- MgLaSn2 in I-42m, Cd substituting for Mg, 1 in 8: DFT (r2SCAN) density of states within about 0.4 eV of the Fermi level 0.283 states/eV per atom
- SrBiO2Br in P21/m, (010) surface, 6.4 Å film: MACE-MPA-0 (machine-learned potential) (remark: doubtful: the cell's symmetry or starting geometry may have kept it from a lower structure) surface energy 0.49 J/m2
- (10-10) rhombohedral CoNi2Zn surface in R-3m, 5.8 Å film: SevenNet-l3i5 (machine-learned potential) surface energy 1.79 J/m2
- tetragonal ZrTi2Fe3 in P4/mmm: DFT (r2SCAN) density of states within about 0.2 eV of the Fermi level 0.243 states/eV per atom, shear modulus (Hill average) 95.75 GPa, Young's modulus (Hill average) 245.6 GPa, elastic constant C11 368.0 GPa, elastic constant C12 87.27 GPa, elastic constant C13 103.0 GPa